{"formula": "Al2NAs", "sg": "P3m1", "xc": "RPBE+D3", "density of states within about 0.4 eV of the Fermi level [states/eV per atom]": 0.108}
{"formula": "lanthanum lutetium oxide", "sg": "P3m1", "xc": "MACE-MPA-0+D3(BJ) (machine-learned potential)", "remark": "doubtful: the cell is unstable against strain in DFT", "elastic constant C11 [GPa]": 181.7, "elastic constant C12 [GPa]": 159.6, "elastic constant C13 [GPa]": 85.72, "elastic constant C33 [GPa]": 169.8, "elastic constant C44 [GPa]": 59.98}